Computed values

- HgO2 in C2/m: r2SCAN+rVV10 n(Hg 5d) per atom summed over filled states 9.8, occupied Hg 5d band centre relative to the VBM -6.50 eV, n(O 2p) per atom summed over filled states 4.5, occupied O 2p band centre relative to the VBM -4.32 eV
- GaK2I3 in Immm, #71: HSE calculated Eg^dir 3.57 eV, calculated energy gap including spin-orbit interaction 3.42 eV, calculated lowest direct bandgap including spin-orbit interaction 3.50 eV